* α-cristobalite SiO2(101) surface with 4.9 NH2 groups per nm², N atom (in C9H24HfN3; bonded to 2 C and Hf; accepting an H bond from N) of the adsorbed product of the step N-H* + Hf(NEtMe)4 → N-Hf(NEtMe)3* + HNEtMe, adsorbate coverage of 0.61 per nm²: HSE06 ΔSCF on r2SCAN+rVV10 geometries (remark: not checked against measurements; one of several forms of this termination; the surface is metastable, as it has a lower form; the product may have lower forms) nitrogen 1s core-level shift (CLS) from the N site with 2 C and one Hf as nearest neighbours in an isolated Hf(NEtMe)4 molecule -0.76 eV
* bare monoclinic HfO2(-111), surface Hf atom (bonded to 6 O, and to F of the adsorbate; 1.0 Å below the adsorbate-free surface's top heavy atom; one of 3 alike) beside reacted NF3 (split into NO (with O from the slab, with no bond to the surface) and 3 × F (on Hf)), coverage 0.76 per nm²: HSE06 ΔSCF on r2SCAN+rVV10 geometries (remark: its lab check passed, but had no case like this; its calibration, in a metal, may not carry over; other products may be lower; less sure for a transition metal in a compound) Hf 4f7/2 core-level binding energy (CLBE, from the surface's pre-adsorption vacuum level, aligned to one measured peak) 21.71 eV
* Si on the Cu site at the (101)[010] symmetric tilt grain boundary of θ-CuAl2, 1.08 at/nm² of solute: LAK + Landauer transport (remark: the same calculation in r2SCAN missed its lab check on pure metals' clean boundaries; a lower structure of the clean boundary exists; the solute hardly binds there; the solute's site lies off the boundary plane; may not be converged) ΔγGB (specific resistance change from the clean GB) 0.080 fΩ m², specific resistance 0.756 fΩ m², average reflection probability R 42.0 %, G/A (Landauer) 0.5550 ×10¹⁵ S/m²
* the aqueous cleavage of the Si-O bond of SiF3-OAs(OH)2 (a cluster model of arsenic-doped oxide) by F⁻, 3 further explicit waters, etchant at 1 mol/L, associative path: ωB97M-V/SMD//B3LYP-D4 (remark: this method missed its lab check) Gibbs energy change ΔG for forming the prereaction complex from the separated reactants at 25 °C 20.4 kJ/mol, ΔG of TS1 for Si-F bond formation at 25 °C with respect to the separate reactants 22.2 kJ/mol, Gibbs free energy at 25 °C of adduct intermediate Int1 referenced to the infinitely separated reactants -29.5 kJ/mol, ΔG_TS2 relative to the free reactants (Si-O bond forming, T = 25 °C) -5.7 kJ/mol, second-intermediate free energy referenced to the free reactants (adduct, 25 °C) -21.8 kJ/mol, Gibbs free energy change at 25 °C from the separated reactants to the third transition state (3 H transfers) 10.5 kJ/mol
* amorphous Al2O3 with 7.2×10¹⁴ OH/cm², reaction O-[C3H9Si]* + GaCl3 → O-GaCl2* + [C3H9Si]Cl at a full inhibitor layer of (dimethylamino)trimethylsilane (bound by SiMe3(NMe2) + H* → SiC3H9* + C2H7N; 2.7 per nm²), 1.11 nm² of surface per supercell: r2SCAN+rVV10 (remark: one patch of a glass that a learned potential made; the slab has a lower form) Bader charge of the reacting O atom at the transition state -1.47 e, Bader charge of the reacting Si atom at the transition state 2.89 e, Bader charge of the reacting Ga atom at the transition state 1.73 e, Bader charge of the reacting Cl atom at the transition state -0.67 e
* an isolated pair of neutral Mo and Rh atoms, lowest electronic state found, relative to the separate atoms: scalar-relativistic CCSD(T) (remark: not checked against measurements) E_int at R = 0.45 Å 3745.9 eV, E_int at R = 0.5 Å 2726.4 eV, E_int at R = 0.6 Å 1552.7 eV, E_int at R = 0.7 Å 918.6 eV, E_int at R = 0.8 Å 536.2 eV, E_int at R = 0.9 Å 312.6 eV
* reaction Rh(CH2CHCHCH2)(Cp)* → Rh(cyclo[CCHCHCHCH])(CH2CHCHCH2)* + H* on Rh(111): r2SCAN+rVV10//rev-vdW-DF2 (remark: the same calculation in rev-vdW-DF2 missed its lab check; the slab's lower magnetic state isn't used) activation energy from the adsorbed reactant 0.54 eV, transition-state energy referenced to the vapor-phase reactant -2.75 eV
* amorphous multicomponent oxide with In, Ga and Zn cations in a mole ratio of 2:3:1, O atom (bonded to 2 In, 1 Ga and 1 Zn; 3.32 Å from the defect) at an O vacancy (charge +2; the missing O was bonded to 1 In, 1 Ga and 1 Zn; nearest metals In at 2.8 Å, Zn at 2.9 Å, Ga at 3.1 Å, In at 3.3 Å and Ga at 3.5 Å): HSE06 on r2SCAN geometries (remark: such values missed their lab check; a learned potential made the glass; includes a lasting rearrangement of the glass) oxygen-17 quadrupolar coupling C_Q -2.82 MHz